DFT results

r²SCAN+rVV10 gives AlLiP₂S₆ (C2/c) (300 K) a κ-weighted median phonon group velocity for transport along the least conductive direction of 1.9 km s⁻¹ and a κ-weighted median phonon lifetime for transport along the least conductive direction of 24 ps.
DFT (r2SCAN) gives ErRbO₂ (R3̄m) (300 K) a median speed of the phonons responsible for heat conduction along the easiest heat-flow direction of 1.9 km s⁻¹ and a median τ of heat-carrying phonons along the κ_max direction of 8.8 ps.
r²SCAN+U+rVV10 gives CdI2-type TiCl₂ (300 K) a κ-weighted median phonon group velocity for transport along the least conductive direction of 1.2 km s⁻¹ and a κ-weighted median phonon lifetime for transport along the least conductive direction of 17 ps.
r²SCAN+rVV10 predicts that CdI2-type SiS₂ (600 K) has a κ-weighted median phonon group velocity for transport along the least conductive direction of 2.3 km s⁻¹ and a κ-weighted median phonon lifetime for transport along the least conductive direction of 29 ps.